Computed values

Zr2Zn2Al (space group Cmmm) by r2SCAN => formation energy -0.43 eV per atom
Ba3GaO5 (space group I4/mcm, no. 140) by r2SCAN => formation energy -2.52 eV per atom
tellurantimony (antimony telluride) by r2SCAN => formation energy -0.13 eV per atom; vs measured: formation enthalpy = -56.5 kJ/mol (rhombohedral, 298 K)
Sc4HfN5 (space group Immm) by r2SCAN => formation energy -2.19 eV per atom
Chevrel-phase Mo3Te4 by r2SCAN => formation energy -0.30 eV per atom
GeNbTe6 (space group Pm, no. 6) by r2SCAN => formation energy -0.12 eV per atom
Ni6GeSi (space group P4/mmm, no. 123) by r2SCAN => formation energy -0.34 eV per atom
V (space group Im-3m) by r2SCAN => formation energy 0.00 eV per atom